{"formula": "vacancy-ordered double perovskite K2TiCl6", "sg": "Fm-3m", "xc": "r²SCAN+rVV10", "mean net atomic charge of K from Bader analysis [e]": 0.89, "mean net atomic charge of Ti from Bader analysis [e]": 2.11, "mean net atomic charge of Cl from Bader analysis [e]": -0.65}
{"formula": "orthorhombic praseodymium gallate (PrGaO3)", "sg": "Pnma", "xc": "r2SCAN", "C44 [GPa]": 107, "C55 [GPa]": 78.0, "C66 [GPa]": 111}
{"formula": "trigonal GaCaTeO6", "sg": "P-31c", "xc": "r2SCAN", "C11 [GPa]": 225, "C12 [GPa]": 116, "C13 [GPa]": 68.4, "C33 [GPa]": 107, "C44 [GPa]": 32.3, "C15 [GPa]": 6.9}
{"formula": "monoclinic Sn2CdO2IBr", "sg": "Cm", "xc": "r²SCAN+rVV10", "in-plane effective electron mass m*_e,∥ [m₀]": 0.30, "DOS effective mass m_d* of the conduction band [m₀]": 0.56, "effective density of states in the conduction band at room temperature [cm^-3]": 1e+19, "energy of the next conduction band above the lowest one [eV]": 0.62, "m_h* [m₀]": 0.87, "intralayer hole effective mass [m₀]": 0.63}
{"formula": "orthorhombic Sn4Al3Y2", "sg": "Cmce", "xc": "r2SCAN", "unscreened free-electron (Drude) plasma energy [eV]": 3.77, "lowest principal unscreened plasma frequency [eV]": 1.68, "lowest-energy plasmon [eV]": 13.90, "−Re(ε)/Im(ε) at a wavelength of 633 nm": 0.19, "total solar absorptance of an opaque surface [%]": 33, "visible light transmittance of a 10 nm film [%]": 13}
{"formula": "rhombohedral ReLi2Cl6", "sg": "R-3", "xc": "r²SCAN+rVV10", "5d orbital population per Re atom (occupied states)": 4.9, "occupied Re 5d band centre relative to the VBM [eV]": -3.04, "3p orbital population per Cl atom (occupied states)": 5.4, "occupied Cl 3p band centre relative to the VBM [eV]": -2.89}
{"formula": "monoclinic Sn2Au3Rb2", "sg": "P21/c", "xc": "r2SCAN", "NN Au–Sn separation [angstrom]": 2.64, "NN Rb–Au separation [angstrom]": 3.46}
{"formula": "orthorhombic Hf7B6C3", "sg": "Cmmm", "xc": "r2SCAN", "avg. Im ε_inter for λ from 800 to 2500 nm": 22}
{"formula": "monoclinic YSb3O9", "sg": "P21/m", "xc": "r2SCAN", "mean net atomic charge of Y from Bader analysis [e]": 2.31, "mean net atomic charge of Sb from Bader analysis [e]": 3.12, "mean net atomic charge of O from Bader analysis [e]": -1.30}
{"formula": "HfRhAl", "sg": "Pnma", "xc": "r2SCAN", "unscreened free-electron (Drude) plasma energy [eV]": 3.66, "lowest principal unscreened plasma frequency [eV]": 2.90, "lowest-energy plasmon [eV]": 17.09, "total solar absorptance of an opaque surface [%]": 43, "visible light transmittance of a 10 nm film [%]": 23, "hyperbolic window width [eV]": 0.00}
{"formula": "orthorhombic AlCoV", "sg": "Cmcm", "xc": "r2SCAN", "3d orbital population per V atom (occupied states)": 4.0, "occupied V 3d band centre relative to E_F [eV]": -1.73, "3d orbital population per Co atom (occupied states)": 8.0, "occupied Co 3d band centre relative to E_F [eV]": -2.07, "3p orbital population per Al atom (occupied states)": 2.4, "occupied Al 3p band centre relative to E_F [eV]": -3.82}
{"formula": "tetragonal Hf2SiAsTe2", "sg": "P-4m2", "xc": "r²SCAN+rVV10", "calculated energy gap [eV]": 0.0}
{"formula": "hexagonal Ir3ScB2", "sg": "P6/mmm", "xc": "r2SCAN", "N(E_F) including spin-orbit coupling [per eV per atom]": 0.15, "cohesive energy with SOC [eV/atom]": 6.59}
{"formula": "tetragonal CuAgRb2Cl6", "sg": "I4/mmm", "xc": "r²SCAN+U+rVV10", "average volume of rubidium atoms by Bader partitioning [Å^3]": 26.9, "average volume of silver atoms by Bader partitioning [Å^3]": 15.9, "average volume of copper atoms by Bader partitioning [Å^3]": 10.4, "average volume of chlorine atoms by Bader partitioning [Å^3]": 27.6}
{"formula": "rhombohedral TaSeS", "sg": "R3m", "xc": "r²SCAN+rVV10", "plasma frequency ω_p [eV]": 2.24, "root-mean-square Fermi velocity [×10⁵ m/s]": 2.76, "electrical resistivity times electron MFP [×10⁻¹⁶ Ω m²]": 29.5, "smallest principal plasma frequency [eV]": 0.48, "largest principal plasma frequency [eV]": 2.72, "product of resistivity and electron mean free path along the most favourable axis [×10⁻¹⁶ Ω m²]": 20.0}
{"formula": "monoclinic Ga3W2V4C3", "sg": "C2/c", "xc": "r2SCAN", "average volume of vanadium atoms by Bader partitioning [Å^3]": 9.3, "average volume of tungsten atoms by Bader partitioning [Å^3]": 14.6, "average volume of gallium atoms by Bader partitioning [Å^3]": 16.9, "average volume of carbon atoms by Bader partitioning [Å^3]": 10.0}